DFT results

Calculations on Mo(CH2CHCH2)4(ads) → Mo(CH2CHCH2)3(CH2CHCH)(ads) + H(ads) on Mo(110) at an O precoverage of 11.4 nm⁻² (1.75 nm² cell) with harmonic transition-state theory on RPBE//rev-vdW-DF2 (remark: the layer has a lower arrangement that the search missed; the layer rearranges into a higher form than its reference, and a lower one may exist; a lower path may have been missed; may be too fast, as any rise to the separated fragments isn't counted; the reactant is unbound in this method, so this means little) yield a log10 of the forward rate coefficient in s⁻¹ at 200 °C of -4.3, a log10 of the forward rate coefficient in s⁻¹ at 300 °C of -1.2 and a log10 of the forward rate coefficient in s⁻¹ at 400 °C of 1.0.
Calculations on Pd on Hf's site in monoclinic HfO2 (space group P21/c) (charge -1, spin 1/2, about C1 symmetry, nucleus: O with 1 Pd at 1.97 Å and 2 Hf at 2.02 to 2.11 Å, 1.97 Å from the atom with the most spin) with DD-PBE0 on HSE06 geometries yield a ¹⁷O Fermi contact term of -15.7 MHz, a ¹⁷O anisotropic HFCC A_aniso (A∥ = A_iso + 2A_aniso) of -4.26 MHz, an e²qQ/h for ¹⁷O of -6.10 MHz and a spin density integrated over the atom's Voronoi cell of 0.021 electrons.
With PBEsol on HSE06 geometries, we obtain for F on O's site next to P on Si's site in HfSiO4 (space group I41/amd) (charge -1, spin 1/2, about C1 symmetry, nucleus: P with 3 O at 1.66 to 1.78 Å and 1 Si at 2.45 Å, part of the defect and with the most spin) (remark: this charge is never the stable one) a spin density integrated over the atom's Voronoi cell of 0.463 electrons.
With PBE0-D3(BJ)//ωB97X-D3(BJ), we obtain for the gas-phase formation of Ta(CH3O)(CH3)2Cl2 and CH4 from Ta(CH3)3Cl2 and CH3OH by protonolysis (remark: the same calculation in ωB97M-V missed its lab check on transition metals' reaction enthalpies) a ΔH_rxn at 298 K of -171.9 kJ mol⁻¹.
With ωB97X-D3(BJ), we obtain for the homogeneous gas reaction in which PtCl2(CO) oxidatively adds Cl2 to afford PtCl4(CO) a Cl···Cl separation in the product (cleaved bond) of 3.31 Å, a MBO(Cl···Cl) in the product, broken bond of 0.04, a shorter new Pt-Cl bond length in the product of 2.23 Å, a MBO of the shorter newly formed Pt–Cl bond in the product of 0.98, a r(Pt–Cl) of the longer newly formed bond in the product of 2.29 Å and a Pt-Cl Mayer bond order of the longer new bond in the product of 0.82.
Calculations on a complex of a zirconium-on-gallium substitution and a calcium-on-gallium substitution in beta-Ga2O3 (charge +1, spin 1/2, on the Ga site with 6 O at a mean 2.00 Å and the Ga site with 6 O at a mean 2.00 Å, about C1 symmetry, nucleus: O with 3 Ga at 1.84 to 1.97 Å, 2.77 Å from the atom with the most spin) with HSE06 yield a ¹⁷O Fermi contact term of -14.1 MHz, a ¹⁷O anisotropic HFCC A_aniso (A∥ = A_iso + 2A_aniso) of -11.6 MHz, an e²qQ/h for ¹⁷O of 4.19 MHz, an electric field gradient asymmetry parameter of 0.49, a spin density integrated over the atom's Voronoi cell of 0.065 electrons and a net s-electron spin within the atom's projector augmented-wave sphere of 0.002 electrons.
With r2SCAN+rVV10 on rescaled rev-vdW-DF2 geometries, we obtain for inward hopping of P atoms at the Ti5Si3(0001) surface with Si/Ti termination (2.1 P atoms/nm², from its most stable site on the surface to that up to 2.15 Å deep) (remark: not checked against measurements; the slab may have a lower magnetic state) an overall barrier height excluding zero-point energy of 2.42 eV.
Calculations on the reactant complex of the gas-phase ligand exchange Cu(P(CH3)3)(acac) + SiH2Cl2 → Cu(P(CH3)3)Cl + SiH2ClOC(CH3)(CHC(CH3)(O)) (singlet; acac: acetylacetonate) with PBE0-D3(BJ)//ωB97X-D3(BJ) (remark: not checked against measurements) yield a relative enthalpy ΔH at 298 K (isolated reactants taken as zero) of -35.8 kJ mol⁻¹.
With rev-vdW-DF2, we obtain for the band of the scissor of NH2 bonded to Si (one mode per cell) at the reacting site after the step N-H* + SiMe3(NMe2) → N-SiMe3* + HNMe2 on NH2/NH-terminated β-Si3N4(10-10) (4.5 NH2 nm⁻², 4.5 NH nm⁻²) (1.3 nm² cell) (remark: not checked against measurements; the product may have lower forms) a surface-normal component of the infrared intensity per cell of 5.6 km/mol.
Calculations on the mean spectrum of 8 random O atoms in amorphous In-Ga-Zn oxide (In:Ga:Zn = 2:1:3) (defect-free, quenched sample 2, 1 eV broadening, energy scale calibrated to ZnO's measured peak) with r2SCAN with a full core hole (remark: such values missed their lab check; a learned potential made the glass) yield an E_onset (O K-edge, σ = 0.25 Mb) of 531.97 eV, an O K-edge XAS centroid (528–548 eV) of 538.42 eV and an O K-edge NEXAFS peak energy (sole peak) of 534.8 eV.
With PBEsol on r2SCAN geometries, we obtain for interstitial H (4.0 Å into the amorphous HfO2 from the electrode's outer plane; nearest its centre are H at 0.0 Å, Hf at 1.9 Å and Hf at 1.9 Å) in a stack of amorphous HfO2 and amorphous SiO2 between TiN(001) electrodes with 1.7 more O per nm² (remark: atoms' shifts narrowly missed their lab check; one small model of the interface; the stack has a lower, rebuilt form; includes a wider rearrangement of the stack) a defect-induced O 1s core-level binding energy shift (initial-state approximation, single atom at 2.4 Å from the defect centre, higher-valued of 2 groups there) of 0.29 eV, a defect-induced initial-state O 1s core-level shift for one atom 2.5 Å from the defect center of 0.03 eV, a defect-induced initial-state O 1s core-level shift for one atom 3.0 Å from the defect center of -0.12 eV, a defect-induced initial-state Hf 4f core-level shift for one atom 3.1 Å from the defect center of -0.16 eV, a defect-induced initial-state O 1s core-level shift for one atom 3.3 Å from the defect center of -0.28 eV and a defect-induced initial-state Hf 4f core-level shift for one atom 3.4 Å from the defect center of 0.03 eV.
With HSE06, we obtain for Ag on Dy's site in Dy2O3 (space group Ia-3) (on the 8a site with 6 O neighbours at a mean 2.28 Å) a minimum Ag–O interatomic distance in charge state +2 of 2.03 Å, an Ag off-site displacement, q = +2 of 0.00 Å, a minimum Ag–O interatomic distance in charge state +1 of 2.05 Å, an Ag off-site displacement, q = +1 of 0.00 Å, a minimum Ag–O interatomic distance in charge state 0 of 2.24 Å and an Ag off-site displacement, q = 0 of 0.00 Å.
Calculations on the oxidation of the Si–Ge bond in the SiGe cluster model SiH2(GeH3)-GeH3 by HOCl in aqueous solution (3 further explicit waters, etchant at 1 mol/L, one-step oxidation) with PBE0-D3(BJ)/SMD//B3LYP-D4 (remark: this method missed its lab check; the change with temperature is unreliable; only the oxidant's O transfer was searched, and its Cl transfer may be much faster; ωB97M-V's barriers for Ge and SiGe are far above those from measured etch rates) yield a log10 of the Eyring rate constant per bond (s⁻¹) at 80 °C and 1 M etchant of -1.7.
Calculations on the short-circuited Pt/o-Hf0.5Zr0.5O2/Pt heterostructure (polar Pca2_1 phase, all layers (111)-oriented) (6 cation planes thick, ordered alloy, fcc Pt strained to fit the film, abrupt single-domain model, polarization counted from cubic fluorite, with Nb in place of all the outermost cations and 1/2 O added for each outermost cation at its top interface, polarized toward the top interface) with r2SCAN+rVV10 (remark: not checked against measurements; an electrode reconstructed; the film became distorted at an interface) yield a zero-field surface-normal polarization of the local structure at mid-thickness (cubic fluorite taken as P = 0) of 30.7 μC cm⁻² and an out-of-plane strain at the film centre with respect to bulk constrained to the same in-plane lattice of -0.6 %.
With B3LYP-D4/C-PCM, we obtain for the third transition state in the aqueous cleavage of the Si-Si bond of Si(SiH3)(OH)2-SiH3 (a cluster model of silicon) by HF (6 further explicit waters, etchant at 1 mol/L, associative path; at this point: H transfer) an interatomic distance r(Si-Si) for the bond to the departing group of 4.170 Å and a magnitude of the imaginary vibrational frequency of 484 cm^-1.
Calculations on a Ga vacancy near the interface of pseudomorphic In0.5Ga0.5As on InP(001) (8.1 Å into the In0.5Ga0.5As from interface 1, at a site bonded to 4 As) with HSE06 (remark: one site in one model; a broken-symmetry spin state) yield a net spin magnetic moment in charge state -1 of 0.00 μ_B, a smallest As-As interatomic distance across the vacant site (charge state -1) of 3.53 Å and a largest atomic Hirshfeld spin population, on As, charge state -1 of 0.44 μ_B.
Calculations on In2O3 (space group Ia-3) (bixbyite-type structure, in shear on (011) along [11-1], other stresses relaxed) with r²SCAN yield a relative change in shear-plane spacing at 21% shear strain of -0.5 %, a relative change in shear-plane spacing at 24.5% shear strain of -0.3 % and a relative change in shear-plane spacing at 28% shear strain of 0.9 %.
With DD-r2SCAN + one-dimensional multiphonon theory with HSE06 coupling, we obtain for a native oxygen interstitial in HfZrO4 (space group Pc) (net spin 0 μB at charge +2 and 1 μB at charge +1, in a metastable form at charge +2) (remark: one charge is never the lowest (negative U); one vibration describes it poorly; the host also self-traps holes; such values missed their lab check badly, and real capture can be far faster) a σp (direct multiphonon, 300 K, q = +1) of 5.6e-23 cm².
Calculations on the reaction As-As + HF → As-F + H-As of one molecule with one As-As bond in As2Se3 in non-crystalline form (at one 2.46 Å bond picked as typical, with the attacked As bonded to 2 Se and 1 As, and the leaving As to 2 Se and 1 As at angles of 88° and 105° to the bond, with the molecule beside it, before it reacts) with r2SCAN+rVV10 (remark: a learned potential made the glass) yield a Bader effective charge of the As being attacked of 0.37 e, a Bader charge on the leaving As atom of 0.35 e, a Bader charge q of the F from the incoming molecule of -0.82 e and a transferred-H Bader charge of 0.72 e.
Calculations on Si at the Σ3 (110) twist grain boundary in bcc W (most stable site, one solute atom per 0.85 nm²) with r²SCAN yield a distance from the Si solute to the nearest W atom of 2.66 Å, a Bader charge of the Si solute of -0.44 e and a Si solute Voronoi volume of 15.8 Å³.
With LAK on r2SCAN+rVV10 geometries, we obtain for MoTe2 (2H polytype, P63/mmc) containing 2.6×10²⁰ Sb atoms per cm³ on 1% of its Te lattice sites (bulk layered crystal, periodic array of neutral dopants, at the undoped r2SCAN+rVV10 lattice, no spin-orbit coupling) (remark: not checked against measurements) a theoretical undoped band-gap energy Eg0 of 0.942 eV.
With transition-state theory with Eckart tunneling on ωB97M-V//ωB97X-D3(BJ), we obtain for gas-phase Ir(Me-amd)(CO)2 + HCl → IrCl(CO)2 + HMe-amd (HMe-amd: N,N'-dimethylacetamidine, Me-amd: N,N'-dimethylacetamidinate) (remark: this method missed its lab check on rates; overstated, as the saddle lies below the reactants; the pair may be trapped as a complex) a log10 of the bimolecular rate constant in cm³/(molecule·s) at 100 °C (high-pressure limit) of -16.6, a log10 of the bimolecular rate constant in cm³/(molecule·s) at 200 °C (high-pressure limit) of -14.7, a log10 of the bimolecular rate constant in cm³/(molecule·s) at 300 °C (high-pressure limit) of -14.3 and a log10 of the bimolecular rate constant in cm³/(molecule·s) at 400 °C (high-pressure limit) of -14.2.
With ωB97X-D3(BJ), we obtain for the gas-phase reaction MoH2Cp2 + Si(OCH3)(OSiH3)3 → MoH(CH3O)Cp2 + SiH(OSiH3)3 (second reactant: a molecular model of a methoxy group; surface modeled: silica) an internuclear separation of the reacting Mo–H bond in the first reactant of 1.67 Å, a Mayer bond order of the first reactant's reacting molybdenum–hydrogen bond of 0.84, a Hirshfeld stockholder charge of the first reactant's molybdenum atom of 0.35 e, a second reactant's reacting Si–O bond length of 1.62 Å, a Mayer bond order of the reacting Si-O bond in the second reactant of 1.24 and a Hirshfeld charge q(Si) at the reaction centre of the second reactant of 0.6 e.
With transition-state theory with Eckart tunneling on PW6B95-D3(BJ)//ωB97X-D3(BJ), we obtain for the silyl-transfer reaction SiBr4 + SiH2Cl2 → SiHCl2SiBr3 + HBr in the gas phase (remark: not checked against measurements) a log10 of the bimolecular rate constant in cm³/(molecule·s) at 100 °C (high-pressure limit) of -48.4, a log10 of the bimolecular rate constant in cm³/(molecule·s) at 200 °C (high-pressure limit) of -41.2, a log10 of the bimolecular rate constant in cm³/(molecule·s) at 300 °C (high-pressure limit) of -36.4 and a log10 of the bimolecular rate constant in cm³/(molecule·s) at 400 °C (high-pressure limit) of -33.1.
With one-shot HSE06 on r2SCAN+rVV10 orbitals and geometries, we obtain for a substrate-free Hf0.5Zr0.5O2 film 6 cation layers thick, cut parallel to the (111) plane of the monoclinic P21/c crystal (Hf and Zr in alternate planes, bare, doped with 1 Ti for Hf per 49 Å² cell, dopants in the middle layers) (remark: not checked against measurements; the k-mesh can miss a band edge) a depth of the valence band maximum below the higher of the two surface vacuum levels of 7.93 eV, an ionization energy of the surface with the lower vacuum level of 7.70 eV, an electron affinity χ on the side with the higher vacuum level of 3.00 eV, an EEA on the low-vacuum-level side of the slab of 2.78 eV and a theoretical energy gap (counting any surface states) of 4.93 eV.
Calculations on a polar orthorhombic Hf0.5Zr0.5O2(001) thin film (space group Pca2_1) with silicon-terminated CoSi2(001) top and bottom electrodes shorted together (8 cation planes thick, ordered alloy, fluorite-type CoSi2 strained to fit the film, abrupt single-domain model, polarization counted from cubic fluorite, with 1 O added for each outermost cation at its top interface, at the bottom electrode) with r2SCAN+rVV10 (remark: this method missed its lab check; the electrode is strained by up to 5.1%; an electrode reconstructed; includes any change in the interface's bonding) yield a change in the interfacial barrier EC − EF on ferroelectric switching (P away from minus toward the electrode) of -0.03 eV and an effective screening length λ of -0.002 Å.
Calculations on the reaction Cu(Me-amd)* → Cu(CH3NC(CH3)NCH2)* + H* on Al-terminated θ-CuAl2(001) precovered with 6.8 CH3 per nm² (1.46 nm² cell, Me-amd: N,N'-dimethylacetamidinate) with rev-vdW-DF2 (remark: this method missed its lab check on clean surfaces' barriers; the surface itself rearranges; the layer rearranges into a higher form than its reference, and a lower one may exist) yield a forward activation barrier from the adsorbed reactant of 1.59 eV, a TS energy vs. gas-phase reactant of -1.91 eV and an ETS(covered) − ETS(clean), both relative to the gas phase of 1.83 eV.
Calculations on one H atom filling a monovacancy 4.0 Å beneath the Rh(110) surface (H sits at the side of the vacancy, whose formation is included) with rev-vdW-DF2 (remark: this method missed its lab check on pure metals) yield a H-for-Rh substitution energy vs. ½ H2(g) and bulk Rh of 1.62 eV and a segregation energy relative to the equivalent site 5.2 Å below the surface (negative if this site is favored) of -0.01 eV.
With ωB97M-V without VV10//ωB97X-D3(BJ), we obtain for gaseous SeMePh (name: methyl(phenyl)selenium) (remark: not checked against measurements) a mean static electronic polarizability volume α′ of 16.9 Å³.
With TASK on r2SCAN+rVV10 geometries, we obtain for an orthorhombic (Pca2_1) Hf0.5Zr0.5O2(001) ferroelectric capacitor with Mo(110) electrodes at zero bias (8 cation planes thick, ordered alloy, at -2% biaxial strain, bcc Mo strained to fit the film, abrupt single-domain model, polarization counted from cubic fluorite) (remark: the same calculation in r2SCAN+rVV10 missed its lab check; includes any change in the interface's bonding) a change in the interfacial barrier EC − EF on ferroelectric switching (P away from minus toward the electrode) of -0.27 eV.
With HSE06, we obtain for a regular Si–Si bond near the relaxed Si0.5Ge0.5(001)/SiO2 interface (0.7 Å into the Si0.5Ge0.5 from interface 2, total charge 0, reaction: Si-Si + HF → Si-F + H-Si) (remark: one path at one site in one model; not checked against measurements) a forward energy barrier of 1.65 eV, a reverse reaction barrier of 1.74 eV and an energy of reaction (final minus initial state) of -0.09 eV.
Calculations on gallium grain-boundary diffusion along the CSL Σ5 (310)[001] symmetric tilt boundary in face-centred cubic copper with r²SCAN (remark: this method missed its lab check) yield an activation energy for migration of the Ga–vacancy pair on Cu sites along [001] of 0.63 eV, an activation energy for migration of the Ga–vacancy pair on Cu sites along [1-30] of 0.76 eV, an Em of the Ga interstitial/interstitialcy along [001] of 0.47 eV and an Em of the Ga interstitial/interstitialcy along [1-30] of 0.72 eV.